- hexagonal U5Si4 (uranium silicide) (P6/mmm): r2SCAN density 11.12 g/cc, decomposition energy (negative if stable) 68 meV/atom, cohesive energy per atom 5.42 eV atom⁻¹, total density of states (TDOS) at EF 1.00 per eV per atom
- rhombohedral RbYO2 (rubidium yttrium oxide) (R-3m): r2SCAN+rVV10 density 5.08 g/cc, decomposition energy (negative if stable) -133 meV/atom, cohesive energy per atom 5.74 eV atom⁻¹
- K2Ge2O5 (P21/c): r2SCAN density 3.18 g/cc, decomposition energy (negative if stable) 27 meV/atom, cohesive energy per atom 4.53 eV atom⁻¹
- orthorhombic intermetallic Tc3NiPd2 (Pmmn): r2SCAN density 11.38 g/cc, decomposition energy (negative if stable) 28 meV/atom, cohesive energy per atom 5.34 eV atom⁻¹, total density of states (TDOS) at EF 0.72 per eV per atom